m-ZrO2 (-111) slab in vacuum (P21/c, 5 cation layers), HF uptake: 4 per 44 Å² per face / r2SCAN+rVV10 (remark: not checked against measurements) / mean cation–anion bond length in cation layer 1 (numbered from the surface, average of the two faces) 2.135 Å / mean cation–anion bond length in cation layer 2 (numbered from the surface, average of the two faces) 2.140 Å / mean cation–anion bond length in cation layer 3 (numbered from the surface, average of the two faces) 2.141 Å
a free-standing (100) film of 7 cation layers cut from monoclinic (P21/c) HfO2, bare / r2SCAN+rVV10 (remark: not checked against measurements) / mean nearest-neighbor cation–anion distance in cation layer 1 from the face with higher E_vac 2.074 Å / mean nearest-neighbor cation–anion distance in cation layer 2 from the face with higher E_vac 2.121 Å / mean nearest-neighbor cation–anion distance in cation layer 3 from the face with higher E_vac 2.126 Å / mean nearest-neighbor cation–anion distance in cation layer 4 from the face with higher E_vac 2.126 Å / mean nearest-neighbor cation–anion distance in cation layer 5 from the face with higher E_vac 2.123 Å / mean nearest-neighbor cation–anion distance in cation layer 6 from the face with higher E_vac 2.140 Å
unsupported 5-cation-layer (111) slab cleaved from ferroelectric o-Hf0.5Zr0.5O2 (Pca21), 1 OH⁻ attached to the positive polar surface and 1 H⁺ to the negative one per 91 Å², 1×2 in-plane supercell, polar c axis, Hf planes alternating with Zr planes / r2SCAN+rVV10 (remark: not checked against measurements) / bond length averaged over cation layer 1 counting inward from the face toward which the polarization points 2.129 Å / bond length averaged over cation layer 2 counting inward from the face toward which the polarization points 2.135 Å / bond length averaged over cation layer 3 counting inward from the face toward which the polarization points 2.137 Å / bond length averaged over cation layer 4 counting inward from the face toward which the polarization points 2.137 Å / bond length averaged over cation layer 5 counting inward from the face toward which the polarization points 2.118 Å